rhombohedral Al1 C1 O1 Y1 [R3̄m], (112̄0) slab, 8.6 Å film / DFT-r2SCAN / surface energy: 1.89 J/m²
tetragonal Ag2 Nb3 [I4/mmm], (110) slab, 4.7 Å film / WC (remark: doubtful: it includes the strain energy of another functional's geometry) / surface energy: 1.91 J/m²
rhombohedral Fr1 Lu1 Se2 [R3̄m], (112̄0) slab, 4.1 Å film / HSE12s (remark: doubtful: it includes the strain energy of another functional's geometry) / surface energy: 0.27 J/m²
tetragonal Al2 Au2 Zr1 [P4/nmm], (100) slab, 8.1 Å film / r2SCAN+SOC (remark: doubtful: it includes the strain energy of another functional's geometry) / surface energy: 1.54 J/m²
tetragonal Au2 Ba1 Sn2 [P4/nmm], (100) slab, 9.5 Å film / DFT-PBEsol / surface energy: 0.72 J/m²
orthorhombic Co1 V11 [Immm], (001) slab, 18.4 Å film / r2SCAN+rVV10 / surface energy: 3.20 J/m²
Ti2MoCu [P4/mmm], (110) surface, 6.7 Å film / DFT (LDA) (remark: doubtful: it includes the strain energy of another functional's geometry) / surface energy: 2.50 J/m²
rhombohedral Hf2 N4 Nb1 Zr1 [R3̄m], (112̄0) slab, 4.7 Å film / r2SCAN+D3(BJ) / surface energy: 3.17 J/m²
ZrRuRhGa [F-43m], (110) surface, 11.0 Å film / rVV10 (remark: doubtful: it includes the strain energy of another functional's geometry) / surface energy: 2.10 J/m²
hexagonal Mn1 N3 Sr3 [P6₃/m], (0001) slab, 13.0 Å film / vdW-DF (remark: doubtful: it includes the strain energy of another functional's geometry) / surface energy: 0.72 J/m²
Cs5CuSb2 [R-3m], (11-20) surface, 9.5 Å film / PET-MAD-S 1.6 (machine-learned potential) / surface energy: 0.29 J/m²
hexagonal Al1 In3 O6 [P6̄m2], (112̄0) slab, 3.4 Å film / DFT-PBEsol / surface energy: 0.87 J/m²
triclinic Fe1 N4 [P1̄], (110) slab, 5.3 Å film / MACE-MPA-0 (machine-learned potential) / surface energy: 1.43 J/m²
monoclinic Mo8 Ta2 W1 [C2/m], (001) slab, 20.5 Å film / r2SCAN+SOC (remark: doubtful: it includes the strain energy of another functional's geometry) / surface energy: 3.55 J/m²
monoclinic Au4 Ba3 Cu2 [C2/m], (010) slab, 4.6 Å film / MACE-MPA-0 (machine-learned potential) / surface energy: 0.59 J/m²
WV2O6 [P42/mnm], (100) surface, 7.0 Å film / HSE12s (remark: doubtful: it includes the strain energy of another functional's geometry) / surface energy: 1.44 J/m²
monoclinic As1 Mo2 S2 [P2₁/m], (010) slab, 4.7 Å film / DFT-PBEsol / surface energy: 1.32 J/m²
Ta5W [Cmmm], (010) surface, 13.9 Å film / DFT-PBEsol / surface energy: 2.66 J/m²
tetragonal Co2 Ni1 [I4₁/amd], (001) slab, 5.2 Å film / DFT-r2SCAN (remark: doubtful: it includes the strain energy of another functional's geometry) / surface energy: 2.39 J/m²
hexagonal Al1 As1 C2 Nb4 [P6̄m2], (112̄0) slab, 4.8 Å film / AM05 (remark: doubtful: it includes the strain energy of another functional's geometry) / surface energy: 2.61 J/m²
rhombohedral Ga3 Pt3 Sc1 [R3̄], (101̄1) slab, 11.0 Å film / DFT-PBEsol / surface energy: 1.47 J/m²
hexagonal Ga3 In2 Ni1 Y3 [P6̄2m], (101̄0) slab, 18.4 Å film / HISS (remark: doubtful: it includes the strain energy of another functional's geometry) / surface energy: 1.03 J/m²
In3NAsSb [Cm], (010) surface, 4.1 Å film / PET-OMat-S (machine-learned potential) / surface energy: 0.29 J/m²
orthorhombic Ir2 Mo1 Ti3 [Cmmm], (100) slab, 8.7 Å film / PET-OMat-S (machine-learned potential) / surface energy: 2.42 J/m²